Simulation summary

At the DFT (PBEsol) level, IrAs (No. 194) shows a formation energy of -0.11 eV/atom. According to DFT (PBE), TaRuRhCo (No. 47) (+3% uniaxial strain along [010]) has a volume of 14.1 Å³/atom.